Calculated properties

Crystal	Case	Method	Remark	Shortest Zr-O bond distance [Å]	Longest Zr-O bond distance [Å]	Substrate–adsorbate bond distance d(Zr–N) [Å]
ZrO₂(1̄11) (monoclinic, hydroxylated, bridging OH at 4.5 nm⁻²)	surface Zr atom (bonded to 6 O, and to N of the adsorbate; 1.4 Å below the adsorbate-free surface's top heavy atom; one of 2 alike) beside intact adsorbed Zr(NEtMe)4, coverage 0.75 × 10¹⁴ cm⁻²	r2SCAN+rVV10	a bond of the surface opens	2.07	2.30	2.47